According to HSE06 on r²SCAN geometries, an O atom (bonded to 1 In and 3 Zn; 3.57 Å from the defect) at interstitial H (charge -1; as a hydroxyl; nearest metals Ga at 2.4 Å, Ga at 2.4 Å, Zn at 2.6 Å, Zn at 3.1 Å and Zn at 3.1 Å) in a-InGaZnO4 (remark: such values missed their lab check; a learned potential made the glass; metals trap two of the electrons, and in HSE06 such forms are almost never as stable as charge +1; includes a lasting rearrangement of the glass) has a quadrupole coupling C_Q of ¹⁷O of 3.46 MHz.
At the LAK on r²SCAN geometries level, an O atom (bonded to 1 In, 1 Ga and 2 Zn; to 1 In, 1 Ga and 1 Zn without the defect; 3.84 Å from the defect) at interstitial H (charge +1; as a hydroxyl; nearest metals Zn at 2.3 Å, Zn at 2.5 Å, Ga at 2.5 Å, In at 2.9 Å and Ga at 3.0 Å) in amorphous 1:1:2 indium-gallium-zinc oxide (remark: such values missed their lab check; a learned potential made the glass) shows a quadrupole coupling C_Q of ¹⁷O of 2.19 MHz.
At the r²SCAN with semicore states level, an O atom (bonded to 1 In and 3 Zn at 1.98 to 2.22 Å) in a-InZnO (In:Zn = 1:5) (non-defective cell, melt-quench realization 1) (remark: such values missed their lab check; a learned potential made the glass) shows a quadrupole coupling C_Q of ¹⁷O of 1.94 MHz.
At the r²SCAN with semicore states level, an O atom (bonded to 1 In and 2 Ga at 1.90 to 2.15 Å) in a-InGaO (In:Ga = 1:2) (non-defective cell, melt-quench realization 2) (remark: such values missed their lab check; a learned potential made the glass) shows a quadrupole coupling C_Q of ¹⁷O of 3.24 MHz.
At the HSE06 on r²SCAN geometries level, an O atom (bonded to 2 In, 1 Ga and 1 Zn; 3.16 Å from the defect) at interstitial H (charge +1; as a hydroxyl; nearest metals Zn at 2.4 Å, In at 2.6 Å, Ga at 2.7 Å, In at 3.1 Å and In at 3.1 Å) in amorphous 3:1:1 indium-gallium-zinc oxide (remark: such values missed their lab check; a learned potential made the glass) shows a quadrupole coupling C_Q of ¹⁷O of -2.66 MHz.
According to HSE06 on r²SCAN geometries, an O atom (bonded to 2 In and 1 Zn; to 2 In and 2 Zn without the defect; 3.06 Å from the defect) at interstitial H (charge -1; as a hydroxyl; nearest metals In at 2.5 Å, Zn at 2.6 Å, Ga at 2.6 Å, In at 2.6 Å and In at 3.0 Å) in amorphous In-Ga-Zn oxide (In:Ga:Zn = 2:1:1) (remark: such values missed their lab check; a learned potential made the glass; it may ionize in a larger cell; metals trap two of the electrons, and in HSE06 such forms are almost never as stable as charge +1; includes a lasting rearrangement of the glass) has a quadrupole coupling C_Q of ¹⁷O of 4.52 MHz.
At the LAK on r²SCAN geometries level, an O atom (bonded to 3 In and 1 Zn; 2.44 Å from the defect) at an O vacancy (charge +2; the missing O was bonded to 3 In and 1 Zn; nearest metals In at 2.4 Å, In at 2.6 Å, Zn at 2.6 Å, In at 2.7 Å and In at 3.3 Å) in amorphous 4:1:1 indium-gallium-zinc oxide (remark: such values missed their lab check; a learned potential made the glass) shows a quadrupole coupling C_Q of ¹⁷O of 2.21 MHz.
At the HSE06 on r²SCAN geometries level, an O atom (bonded to 2 In, 1 Ga and 1 Zn; 3.55 Å from the defect) at interstitial H (charge +1; as a hydroxyl; nearest metals Zn at 2.4 Å, In at 2.5 Å, Zn at 2.6 Å, In at 2.7 Å and Ga at 3.0 Å) in amorphous 4:2:3 indium-gallium-zinc oxide (remark: such values missed their lab check; a learned potential made the glass) shows a quadrupole coupling C_Q of ¹⁷O of 2.39 MHz.
According to HSE06 on r²SCAN geometries, an O atom (bonded to 3 Ga; 2.22 Å from the defect) at an O vacancy holding two H (charge +2; as one H on metal and a hydroxyl; the missing O was bonded to 3 Ga; nearest metals Ga at 1.6 Å, Ga at 2.0 Å, Ga at 2.3 Å, Zn at 3.1 Å and Ga at 3.2 Å) in a-GaZnO (Ga:Zn = 2:1) (remark: such values missed their lab check; a learned potential made the glass) has a quadrupole coupling C_Q of ¹⁷O of 5.74 MHz.
According to HSE06 on r²SCAN geometries, an O atom (bonded to 1 In, 1 Ga and 1 Zn; 2.80 Å from the defect) at an O vacancy holding one H (charge +1; as H on metal; the missing O was bonded to 2 In, 1 Ga and 1 Zn; nearest metals Ga at 1.8 Å, In at 2.1 Å, Zn at 2.5 Å, In at 2.5 Å and In at 3.6 Å) in amorphous 2:3:1 indium-gallium-zinc oxide (remark: such values missed their lab check; a learned potential made the glass) has a quadrupole coupling C_Q of ¹⁷O of 5.26 MHz.
According to HSE06 on r²SCAN geometries, an O atom (bonded to 1 In and 2 Ga; 2.56 Å from the defect) at an O vacancy holding one H (charge -1; as H on metal; the missing O was bonded to 3 Ga; nearest metals Ga at 1.9 Å, Ga at 2.0 Å, Ga at 2.6 Å, Ga at 3.2 Å and Ga at 3.4 Å) in a-InGaO (In:Ga = 1:5) (remark: such values missed their lab check; a learned potential made the glass; metals trap two of the electrons, and in HSE06 such forms are almost never as stable as charge +1) has a quadrupole coupling C_Q of ¹⁷O of 5.17 MHz.
At the LAK on r²SCAN geometries level, an O atom (bonded to 4 In; 3.98 Å from the defect) at an O vacancy holding two H (charge +2; as one H on metal and a hydroxyl; the missing O was bonded to 3 In and 1 Zn; nearest metals In at 2.0 Å, In at 2.5 Å, In at 2.6 Å, Zn at 2.6 Å and In at 3.6 Å) in amorphous 5:1:3 indium-gallium-zinc oxide (remark: such values missed their lab check; a learned potential made the glass) shows a quadrupole coupling C_Q of ¹⁷O of -2.08 MHz.
At the r²SCAN with semicore states level, an O atom (bonded to 3 Ga at 1.82 to 2.16 Å) in amorphous 1:4:1 indium-gallium-zinc oxide (non-defective cell, melt-quench realization 2) (remark: such values missed their lab check; a learned potential made the glass) shows a quadrupole coupling C_Q of ¹⁷O of 7.02 MHz.
According to LAK on r²SCAN geometries, an O atom (bonded to 4 In; 2.67 Å from the defect) at interstitial H (charge -1; as H on metal; nearest metals In at 2.0 Å, In at 2.0 Å, In at 2.7 Å, In at 3.1 Å and In at 3.2 Å) in amorphous In-Zn oxide (In:Zn = 5:1) (remark: such values missed their lab check; a learned potential made the glass; usually not the lowest form at this charge; includes a lasting rearrangement of the glass) has a quadrupole coupling C_Q of ¹⁷O of 2.81 MHz.
At the DFT-r2SCAN level, an O atom (bonded to 1 In and 3 Zn; 3.12 Å from the defect) at interstitial H (charge -1; as a hydroxyl; nearest metals Zn at 2.2 Å, Zn at 2.7 Å, In at 2.7 Å, Zn at 2.7 Å and Zn at 2.8 Å) in amorphous 1:1:4 indium-gallium-zinc oxide (remark: such values missed their lab check; a learned potential made the glass; it may ionize in a larger cell; metals trap two of the electrons, and in HSE06 such forms are almost never as stable as charge +1) shows a quadrupole coupling C_Q of ¹⁷O of 3.34 MHz and a field-gradient asymmetry η of 0.59.
According to LAK on r²SCAN geometries, an O atom (bonded to 4 In at 2.06 to 2.52 Å) in a-In2O3 (non-defective cell, melt-quench realization 4) (remark: such values missed their lab check; a learned potential made the glass; the sign means little, as η is near 1) has a quadrupole coupling C_Q of ¹⁷O of 3.14 MHz.
According to LAK on r²SCAN geometries, an O atom (bonded to 4 Zn; to 1 In and 3 Zn without the defect; 3.00 Å from the defect) at an O vacancy (charge 0; the missing O was bonded to 1 In and 3 Zn; nearest metals In at 1.7 Å, Zn at 1.8 Å, Zn at 1.9 Å, Zn at 2.3 Å and Zn at 3.4 Å) in a-InZnO (In:Zn = 1:3) (remark: such values missed their lab check; a learned potential made the glass) has a quadrupole coupling C_Q of ¹⁷O of -2.54 MHz.
According to HSE06 on r²SCAN geometries, an O atom (bonded to 2 Ga and 2 Zn; to 2 Ga and 1 Zn without the defect; 2.48 Å from the defect) at interstitial H (charge -1; as H on metal; nearest metals Ga at 1.7 Å, Zn at 1.8 Å, Ga at 2.2 Å, Ga at 2.6 Å and In at 3.5 Å) in amorphous 1:3:6 indium-gallium-zinc oxide (remark: such values missed their lab check; a learned potential made the glass; usually not the lowest form at this charge) has a quadrupole coupling C_Q of ¹⁷O of 2.93 MHz.
According to HSE06 on r²SCAN geometries, an O atom (bonded to 2 In, 1 Ga and 1 Zn; 3.67 Å from the defect) at interstitial H (charge +1; as a hydroxyl; nearest metals Zn at 2.2 Å, In at 2.6 Å, In at 2.7 Å, In at 2.8 Å and In at 2.9 Å) in amorphous In-Ga-Zn oxide (In:Ga:Zn = 10:1:1) (remark: such values missed their lab check; a learned potential made the glass) has a quadrupole coupling C_Q of ¹⁷O of -2.91 MHz.
According to HSE06 on r²SCAN geometries, an O atom (bonded to 1 In, 2 Ga and 1 Zn; 2.36 Å from the defect) at interstitial H (charge +1; as a hydroxyl; nearest metals Ga at 2.4 Å, Zn at 2.5 Å, Ga at 2.5 Å, Ga at 2.8 Å and In at 2.9 Å) in amorphous 2:2:1 indium-gallium-zinc oxide (remark: such values missed their lab check; a learned potential made the glass; includes a lasting rearrangement of the glass) has a quadrupole coupling C_Q of ¹⁷O of 4.01 MHz.
At the r²SCAN with semicore states level, an O atom (bonded to 3 Ga at 1.83 to 1.90 Å) (the lower in coupling of 2 such) in amorphous Ga2O3 (defect-free, quenched sample 4) (remark: such values missed their lab check; a learned potential made the glass) shows a quadrupole coupling C_Q of ¹⁷O of 4.98 MHz.
At the HSE06 on r²SCAN geometries level, an O atom (bonded to 3 In and 1 Ga; 3.86 Å from the defect) at an O vacancy (charge +2; the missing O was bonded to 4 In; nearest metals In at 2.4 Å, In at 2.6 Å, In at 2.6 Å, In at 2.7 Å and Ga at 3.8 Å) in amorphous 3:2:1 indium-gallium-zinc oxide (remark: such values missed their lab check; a learned potential made the glass) shows a quadrupole coupling C_Q of ¹⁷O of -2.84 MHz.
At the HSE06 on r²SCAN geometries level, an O atom (bonded to 2 In, 1 Ga and 1 Zn at 2.00 to 2.12 Å) in amorphous In-Ga-Zn oxide (In:Ga:Zn = 1:2:1) (defect-free, quenched sample 2) (remark: such values missed their lab check; a learned potential made the glass) shows a quadrupole coupling C_Q of ¹⁷O of -2.81 MHz.
According to DFT-r2SCAN, an O atom (bonded to 4 Ga; 2.86 Å from the defect) at interstitial H (charge -1; as a hydroxyl; nearest metals Ga at 2.3 Å, Zn at 2.8 Å, Ga at 3.0 Å, Ga at 3.1 Å and Ga at 3.1 Å) in a-GaZnO (Ga:Zn = 5:1) (remark: such values missed their lab check; a learned potential made the glass; metals trap two of the electrons, and in HSE06 such forms are almost never as stable as charge +1) has a quadrupole coupling C_Q of ¹⁷O of -1.36 MHz and a field-gradient asymmetry η of 0.85.